Computed values

rhombohedral TlHg3Cd3SnAs3Se12 (R3), (11-20)-oriented surface | r2SCAN+rVV10 (remark: may be polar) | surface energy 0.49 J/m2
Tc2Os3C (P-3m1), (0001) surface | r²SCAN | surface energy 3.16 J/m2
hexagonal Ir2B3 (P63/mmc), (10-12)-oriented surface | r²SCAN (remark: perhaps lowered by a distortion) | surface energy 1.73 J/m2
orthorhombic CsIn2SbAs (Pmmn), (102)-oriented surface | GGA-PBEsol | surface energy 0.31 J/m2
monoclinic CdZn3Sb8 (P21), (10-3)-oriented surface | r2SCAN+rVV10 (remark: perhaps lowered by a distortion) | surface energy 0.53 J/m2
ZnSiF6 (R-3), (01-12) surface | r²SCAN | surface energy 0.44 J/m2
rhombohedral TlBiTe2 (R-3m), (0001)-oriented surface | r2SCAN+rVV10 | surface energy 0.33 J/m2
Ta2OsAl3 (P63/mmc), (11-20) surface | GGA-PBEsol | surface energy 2.27 J/m2
rhombohedral SrCdInSbO6 (R3), (0001)-oriented surface | r²SCAN | surface energy 0.74 J/m2
orthorhombic V2Mn5Co2Ga3 (Immm), (010)-oriented surface | r²SCAN | surface energy 1.88 J/m2
orthorhombic Rb2SnCl2F2 (Pnma), (001)-oriented surface | r2SCAN+rVV10 | surface energy 0.16 J/m2
orthorhombic Sr2Ca3Si5 (Cmcm), (130)-oriented surface | r²SCAN | surface energy 0.62 J/m2